Simulation summary

## Pt3Ni4 (space group Immm)
r²SCAN results
modulus of rigidity: 95.8 GPa
Young's modulus of elasticity: 252 GPa
Poisson's coefficient ν: 0.32
theoretical density: 15.2 g/cm3
bulk modulus: 230 GPa
A^U: 0.65

## Mg5BaSb4 (space group P-3m1)
r2SCAN+rVV10 results
modulus of rigidity: 20.4 GPa
Young's modulus of elasticity: 53.1 GPa
Poisson's coefficient ν: 0.30
theoretical density: 4.27 g/cm3
bulk modulus: 43.9 GPa
A^U: 0.47

## Ru2NbMg (space group Fm-3m)
r²SCAN results
modulus of rigidity: 89.3 GPa
Young's modulus of elasticity: 234 GPa
Poisson's coefficient ν: 0.31
theoretical density: 8.78 g/cm3
bulk modulus: 203 GPa
A^U: 0.01

## CoPrC2 (space group Cc)
r²SCAN results
modulus of rigidity: 85.8 GPa
Young's modulus of elasticity: 219 GPa
Poisson's coefficient ν: 0.28
theoretical density: 7.06 g/cm3
bulk modulus: 164 GPa
A^U: 0.21

## Ti7Ba2O16 (space group R-3)
r²SCAN results
modulus of rigidity: 62.9 GPa
Young's modulus of elasticity: 171 GPa
Poisson's coefficient ν: 0.36
theoretical density: 5.16 g/cm3
bulk modulus: 202 GPa
A^U: 3.9

## HfGaAl (space group Imma)
r²SCAN results
modulus of rigidity: 96.1 GPa
Young's modulus of elasticity: 231 GPa
Poisson's coefficient ν: 0.20
theoretical density: 9.11 g/cm3
bulk modulus: 128 GPa
A^U: 0.03

## Ba4AsP (space group P4/mmm)
r2SCAN+rVV10 results
modulus of rigidity: 11.8 GPa
Young's modulus of elasticity: 31.4 GPa
Poisson's coefficient ν: 0.33
theoretical density: 4.73 g/cm3
bulk modulus: 30.5 GPa
A^U: 1.4

## SrUO8Se2 (space group P-1)
r²SCAN results
modulus of rigidity: 18.9 GPa
Young's modulus of elasticity: 47.5 GPa
Poisson's coefficient ν: 0.26
theoretical density: 5.13 g/cm3
bulk modulus: 27.6 GPa
A^U: 3.4

## Li3TiF6 (space group C2/c)
r2SCAN+U results
modulus of rigidity: 28.9 GPa
Young's modulus of elasticity: 73.3 GPa
Poisson's coefficient ν: 0.27
theoretical density: 2.92 g/cm3
bulk modulus: 52.2 GPa
A^U: 0.27

## IrRu7O16 (space group Immm)
r²SCAN results
modulus of rigidity: 108 GPa
Young's modulus of elasticity: 286 GPa
Poisson's coefficient ν: 0.32
theoretical density: 7.62 g/cm3
bulk modulus: 261 GPa
A^U: 3.0

## Hf2SeS3 (space group P-3m1)
r2SCAN+rVV10 results
modulus of rigidity: 26.3 GPa
Young's modulus of elasticity: 63.9 GPa
Poisson's coefficient ν: 0.22
theoretical density: 6.36 g/cm3
bulk modulus: 28.7 GPa
A^U: 5.3

## Cu2Ni4Sr3P6 (space group Immm)
r²SCAN results
modulus of rigidity: 48.3 GPa
Young's modulus of elasticity: 122 GPa
Poisson's coefficient ν: 0.26
theoretical density: 5.41 g/cm3
bulk modulus: 82.2 GPa
A^U: 0.83

## Mg2CoWO6 (space group P21/c)
r2SCAN+U results
modulus of rigidity: 75.9 GPa
Young's modulus of elasticity: 196 GPa
Poisson's coefficient ν: 0.29
theoretical density: 6.23 g/cm3
bulk modulus: 152 GPa
A^U: 0.27

## C6H4BO2Br (space group C2/c)
r2SCAN+rVV10 results
modulus of rigidity: 4.4 GPa
Young's modulus of elasticity: 11.7 GPa
Poisson's coefficient ν: 0.33
theoretical density: 2.06 g/cm3
bulk modulus: 10.7 GPa
A^U: 9.3

## Zn2Ag3Sc (space group P6_3/mmc)
r²SCAN results
modulus of rigidity: 29.7 GPa
Young's modulus of elasticity: 80.6 GPa
Poisson's coefficient ν: 0.36
theoretical density: 8.05 g/cm3
bulk modulus: 91.5 GPa
A^U: 0.23

## Co7Te4O12Br6 (space group C2/c)
r2SCAN+U results
modulus of rigidity: 16.7 GPa
Young's modulus of elasticity: 42.9 GPa
Poisson's coefficient ν: 0.29
theoretical density: 4.87 g/cm3
bulk modulus: 31.5 GPa
A^U: 0.95

## CrGeOS (space group Amm2)
r2SCAN+rVV10 results
modulus of rigidity: 17.1 GPa
Young's modulus of elasticity: 45.9 GPa
Poisson's coefficient ν: 0.34
theoretical density: 4.45 g/cm3
bulk modulus: 43.5 GPa
A^U: 40

## SrAl2P4O14 (space group P-1)
r²SCAN results
modulus of rigidity: 59.6 GPa
Young's modulus of elasticity: 147 GPa
Poisson's coefficient ν: 0.24
theoretical density: 3.39 g/cm3
bulk modulus: 87.6 GPa
A^U: 0.97

## ZrSiP2 (space group Pm)
r²SCAN results
modulus of rigidity: 87.4 GPa
Young's modulus of elasticity: 211 GPa
Poisson's coefficient ν: 0.21
theoretical density: 4.43 g/cm3
bulk modulus: 118 GPa
A^U: 0.19

## SnCoZnO4 (space group Imma)
r2SCAN+U results
modulus of rigidity: 66.2 GPa
Young's modulus of elasticity: 175 GPa
Poisson's coefficient ν: 0.32
theoretical density: 6.29 g/cm3
bulk modulus: 162 GPa
A^U: 0.47

## Pd4Ba2Ge3As (space group P-4m2)
r²SCAN results
modulus of rigidity: 28.1 GPa
Young's modulus of elasticity: 75.3 GPa
Poisson's coefficient ν: 0.34
theoretical density: 7.78 g/cm3
bulk modulus: 78.4 GPa
A^U: 0.78

## C17H13AgClN3O4S (space group P-1)
r2SCAN+rVV10 results
modulus of rigidity: 9.3 GPa
Young's modulus of elasticity: 24.7 GPa
Poisson's coefficient ν: 0.32
theoretical density: 2.06 g/cm3
bulk modulus: 17.6 GPa
A^U: 9.3

## double perovskite IrMgGd2O6
r²SCAN results
modulus of rigidity: 71.8 GPa
Young's modulus of elasticity: 190 GPa
Poisson's coefficient ν: 0.32
theoretical density: 8.90 g/cm3
bulk modulus: 179 GPa
A^U: 0.52

## GaY2CaO (space group P4/mmm)
r²SCAN results
modulus of rigidity: 57.8 GPa
Young's modulus of elasticity: 140 GPa
Poisson's coefficient ν: 0.21
theoretical density: 4.86 g/cm3
bulk modulus: 80.1 GPa
A^U: 0.04

## C8H6O6Pb (space group P-1)
r2SCAN+rVV10 results
modulus of rigidity: 15.3 GPa
Young's modulus of elasticity: 39.6 GPa
Poisson's coefficient ν: 0.30
theoretical density: 3.30 g/cm3
bulk modulus: 26.4 GPa
A^U: 4.0

## BiBaNa (space group P-62m)
r2SCAN+rVV10 results
modulus of rigidity: 19.0 GPa
Young's modulus of elasticity: 46.1 GPa
Poisson's coefficient ν: 0.21
theoretical density: 5.61 g/cm3
bulk modulus: 26.6 GPa
A^U: 0.22

## ZnLaSbO (space group R-3m)
r²SCAN results
modulus of rigidity: 20.1 GPa
Young's modulus of elasticity: 55.1 GPa
Poisson's coefficient ν: 0.37
theoretical density: 6.42 g/cm3
bulk modulus: 70.9 GPa
A^U: 6.2

## NiDyGe2 (space group Cmcm)
r²SCAN results
modulus of rigidity: 45.6 GPa
Young's modulus of elasticity: 120 GPa
Poisson's coefficient ν: 0.32
theoretical density: 8.72 g/cm3
bulk modulus: 111 GPa
A^U: 0.48

## Al3Ga2Sc2 (space group C2/m)
r²SCAN results
modulus of rigidity: 61.7 GPa
Young's modulus of elasticity: 151 GPa
Poisson's coefficient ν: 0.22
theoretical density: 4.13 g/cm3
bulk modulus: 90.6 GPa
A^U: 0.23

## Ga7ZnSr2 (space group P-4m2)
r²SCAN results
modulus of rigidity: 27.6 GPa
Young's modulus of elasticity: 71.5 GPa
Poisson's coefficient ν: 0.30
theoretical density: 5.86 g/cm3
bulk modulus: 58.2 GPa
A^U: 0.21

## cubic SnNbCo2
r²SCAN results
modulus of rigidity: 85.6 GPa
Young's modulus of elasticity: 223 GPa
Poisson's coefficient ν: 0.30
theoretical density: 9.36 g/cm3
bulk modulus: 187 GPa
A^U: 0.44
expt.: density = 9.43 g/cm³ (AlCu2Mn type, X-ray density)

## InPd5 (space group Cmmm)
r²SCAN results
modulus of rigidity: 47.6 GPa
Young's modulus of elasticity: 131 GPa
Poisson's coefficient ν: 0.37
theoretical density: 11.5 g/cm3
bulk modulus: 169 GPa
A^U: 1.7